| Formula | Symmetry | System | Functional | Remark | Result |
|---|---|---|---|---|---|
| Co11Pb5 | Pm-3m | - | SevenNet-0 (machine-learned potential) | - | bulk modulus 135 GPa |
| tetragonal EuOBr (europium(III) oxybromide) | P4/nmm | - | r2SCAN+SOC | - | net magnetic moment 2.0 μB per atom |
| tetragonal NiPt4Sr2Ge3 | P-4m2 | neutral interstitial Sr, calculated in a cell of 30 atoms | hybrid DFT (HSE06) | - | density of states within about 0.4 eV of the Fermi level 0.375 states/eV per atom |
| monoclinic Mg15NaC24 | Cm | - | r2SCANh | doubtful: the cells may be in different spin or electronic states, so their differences needn't come from the stated change | calculated widest gap near the Fermi level 2.038 eV |
| rhombohedral Hg2Cd3SeTe4 | R3m | neutral missing Cd atom (next to 4 Te), 40-atom host supercell, chemical potentials taken from the elemental phases | r2SCAN+rVV10 | doubtful: it includes the strain energy of another functional's geometry | formation energy 2.5 eV |
| monoclinic Rb2TeO2F4 | C2/m | - | SevenNet-l3i5 (machine-learned potential) | - | volume 18 Å³ per atom |
| triclinic Ga7Pt4Sr3 | P-1 | neutral missing Pt atom (5-fold site), calculated in a cell of 28 atoms | DFT (r2SCAN) | - | density of states within about 0.4 eV of the Fermi level 0.407 states/eV per atom |
| monoclinic InZnSr6 | C2/m | neutral missing Sr atom (12-fold site), 32-atom host supercell, chemical potentials taken from the elemental phases | DFT-PBEsol | - | formation energy 1.0 eV |